Σ9(114) CSL boundary in copper in its second atomic arrangement; r²SCAN (relaxing); excess volume: 0.262 Å; specific resistance: 0.1028 fΩ m²
Σ9(221) CSL boundary in molybdenum in its second atomic arrangement; r²SCAN (on a learned potential's structure, cutoff ev: 500, mesh ang: 32, transmission mesh ang: 180); specific resistance: 0.9441 fΩ m²